First-principles data

Calculations on the manganese iron selenide Mn₃Fe₂Se₆ (C222) with r2SCAN yield a ρ_calc of 4.61 g/cm³ and an atomization energy per atom of 3.75 eV/atom.
With HSE06, we obtain for CsAu2Sb (P6222) an E_form of -0.42 eV/atom.
With r2SCAN, we obtain for K6BiSb (Fm-3m) a mean atomic volume of 40.8 A^3/atom.
Calculations on LiCaAs (Pnma) with PBE yield a computed minimum direct energy gap of 1.18 eV.